DFT results

Task: estimate the MS-PBEl result for a neutral silver-on-palladium antisite defect (AgPd) (site 2 of 5) in MnPd14Ag (space group P4/mmm, No. 123) (32-atom cell, from the pure elements) (remark: doubtful: it includes the strain energy of another functional's geometry).
Answer: formation energy -0.14 eV

Task: estimate the HSE result for a neutral In vacancy in In2TiO5 (space group Cmcm) (48-atom cell, from the pure elements).
Answer: formation energy 8.90 eV